According to r2SCAN+rVV10 with HSE06 band edges, the Cu2CdSnTe4(101)/NbO2(100) heterojunction has a valence offset (film less substrate) of 0.622 eV and a conduction offset (film less substrate) of -0.383 eV. At the r2SCAN+rVV10 with HSE06 band edges level, Cmcm AgCuS(100) on Pmn21 AgCd2GaS4(010) shows a valence offset (film less substrate) of 0.904 eV and a conduction offset (film less substrate) of -0.193 eV. At the r2SCAN+rVV10 with HSE06 band edges level, F-43m ZnS(110) on Ia-3 Tm2O3(110) (remark: 4f levels left out) shows a valence offset (film less substrate) of 1.82 eV and a conduction offset (film less substrate) of -0.424 eV. According to r2SCAN+rVV10 with HSE06 band edges, the CaPdF6(01-12)/SiGe(110) heterojunction has a valence offset (film less substrate) of -3.54 eV and a conduction offset (film less substrate) of -0.115 eV. According to r2SCAN+rVV10 with HSE06 band edges, Pnma SrCO3(101) on C2/c BiVO4(010) has a valence offset (film less substrate) of 0.131 eV and a conduction offset (film less substrate) of 3.39 eV. According to r2SCAN+rVV10 with HSE06 band edges, Fd-3m Si(111) on R3m MoS2(0001), fit 2 has a valence offset (film less substrate) of 0.314 eV and a conduction offset (film less substrate) of 0.0188 eV. At the r2SCAN+rVV10 with HSE06 band edges level, the tetragonal PbTiO3(100)/CaS(100) heterojunction shows a valence offset (film less substrate) of -1.06 eV and a conduction offset (film less substrate) of -1.59 eV. At the r2SCAN+rVV10 with HSE06 band edges level, the Cu2CdSnTe4(001)/TiO2(110) [P42/mnm] heterojunction shows a valence offset (film less substrate) of 2.71 eV and a conduction offset (film less substrate) of -0.156 eV. According to r2SCAN+rVV10 with HSE06 band edges, the hexagonal MoS2(0001)/La2Si2O7(011) heterojunction has a valence offset (film less substrate) of 0.216 eV and a conduction offset (film less substrate) of -5.29 eV. At the r2SCAN+rVV10 with HSE06 band edges level, the Zn2SnO4(001) [spinel (100)]/TiO2(110) [P42/mnm] heterojunction shows a valence offset (film less substrate) of -0.593 eV and a conduction offset (film less substrate) of -1.15 eV. According to r2SCAN+rVV10 with HSE06 band edges, the AlGaAs2(001) [zincblende (100)]/TiO2(100) [P42/mnm] heterojunction has a valence offset (film less substrate) of 2.92 eV and a conduction offset (film less substrate) of 1.29 eV. At the r2SCAN+rVV10 with HSE06 band edges level, the CaIr2P2(0001)/Si(111) heterojunction shows a valence offset (film less substrate) of 0.425 eV and a conduction offset (film less substrate) of -0.0193 eV. At the r2SCAN+rVV10 with HSE06 band edges level, the InSb(110)/HgF2(110) heterojunction shows a valence offset (film less substrate) of 2.77 eV and a conduction offset (film less substrate) of 0.500 eV. At the r2SCAN+rVV10 with HSE06 band edges level, the TmNiSb(100)/SrTiO3(100) heterojunction (remark: 4f levels left out) shows a valence offset (film less substrate) of 3.28 eV and a conduction offset (film less substrate) of 0.326 eV. According to r2SCAN+rVV10 with HSE06 band edges, the Cu2O(110)/Mg2GeO4(110) heterojunction, coincidence cell 2 has a valence offset (film less substrate) of 2.60 eV and a conduction offset (film less substrate) of -0.695 eV. According to r2SCAN+rVV10 with HSE06 band edges, the InAs(110)/CuInO2(01-12) heterojunction has a valence offset (film less substrate) of 0.745 eV and a conduction offset (film less substrate) of -0.651 eV. At the r2SCAN+rVV10 with HSE06 band edges level, Pm-3m PbTiO3(100) on Cmc21 Bi2SiO5(100) shows a valence offset (film less substrate) of 0.594 eV and a conduction offset (film less substrate) of -0.437 eV. According to r2SCAN+rVV10 with HSE06 band edges, the SrSe(100)/LaOF(100) heterojunction, coincidence cell 2 has a valence offset (film less substrate) of 1.99 eV and a conduction offset (film less substrate) of -1.46 eV. According to r2SCAN+rVV10 with HSE06 band edges, the MgI2(0001)/Si(111) heterojunction has a valence offset (film less substrate) of -1.91 eV and a conduction offset (film less substrate) of 1.12 eV. At the r2SCAN+rVV10 with HSE06 band edges level, the Mg3NF3(100)/SrTiO3(100) heterojunction shows a valence offset (film less substrate) of -0.113 eV and a conduction offset (film less substrate) of 2.03 eV. At the r2SCAN+rVV10 with HSE06 band edges level, the Sr3P4(100)/Cu3TaTe4(110) heterojunction shows a valence offset (film less substrate) of 0.0985 eV and a conduction offset (film less substrate) of -0.0335 eV. At the r2SCAN+rVV10 with HSE06 band edges level, the CaO(100)/CaSnF6(11-20) heterojunction shows a valence offset (film less substrate) of 4.67 eV and a conduction offset (film less substrate) of 2.01 eV. According to r2SCAN+rVV10 with HSE06 band edges, the K2SiF6(111)/WSe2(0001) heterojunction has a valence offset (film less substrate) of -4.74 eV and a conduction offset (film less substrate) of 4.05 eV. According to r2SCAN+rVV10 with HSE06 band edges, the ScAl3C3(10-14)/TiP2S6(110) heterojunction has a valence offset (film less substrate) of 0.943 eV and a conduction offset (film less substrate) of -0.653 eV. At the r2SCAN+rVV10 with HSE06 band edges level, the YNiSb(100)/HfSe2(0001) heterojunction shows a valence offset (film less substrate) of 0.685 eV and a conduction offset (film less substrate) of 0.0868 eV. At the r2SCAN+rVV10 with HSE06 band edges level, the RuSi(100)/trigonal La2O3(0001) heterojunction shows a valence offset (film less substrate) of 2.78 eV and a conduction offset (film less substrate) of -1.79 eV. At the r2SCAN+rVV10 with HSE06 band edges level, P-4m2 CdZnTe2(100) [zincblende (110)] on Pnma Sb2S3(100) shows a valence offset (film less substrate) of 0.707 eV and a conduction offset (film less substrate) of 0.451 eV. At the r2SCAN+rVV10 with HSE06 band edges level, the ZnTe(110)/AlP(110) heterojunction shows a valence offset (film less substrate) of 0.883 eV and a conduction offset (film less substrate) of 0.651 eV. According to r2SCAN+rVV10 with HSE06 band edges, the BaMg2Sb2(10-11)/BaSiN2(010) heterojunction has a valence offset (film less substrate) of 0.937 eV and a conduction offset (film less substrate) of -2.03 eV. According to r2SCAN+rVV10 with HSE06 band edges, the AlP(110)/CaWO4(001) heterojunction has a valence offset (film less substrate) of 2.95 eV and a conduction offset (film less substrate) of -0.370 eV. According to r2SCAN+rVV10 with HSE06 band edges, the ThSe2(001)/ThS2(001) heterojunction has a valence offset (film less substrate) of 0.792 eV and a conduction offset (film less substrate) of 0.194 eV. At the r2SCAN+rVV10 with HSE06 band edges level, P4/nmm PrOI(001) on P4mm BaTiO3(100) (remark: 4f levels left out) shows a valence offset (film less substrate) of -0.161 eV and a conduction offset (film less substrate) of 0.876 eV.